[PBEsol] CaMgTe2 (P3m1), +3.6% biaxial strain in the (0001) plane, other dimensions held (remark: without LO-TO splitting): highest zone-center phonon = 225 cm-1
[PET-OMat-S (machine-learned potential)] MoMn2Si (Fm-3m): formation energy = -0.31 eV/atom
[PBEsol] SnSi5C6 (P3m1), -2% strain applied along the [1-100] axis: lattice constant a = 3.116 Å, lattice constant c = 15.61 Å, density = 4.138 g/cm³, mean distance to the nearest neighbour = 1.894 Å, shortest distance from Sn to its first shell of neighbours = 2.041 Å, longest distance from Sn to its first shell of neighbours = 2.188 Å
[PW91] K4BiPCl12 (R-3m): calculated smallest direct gap = 1.080 eV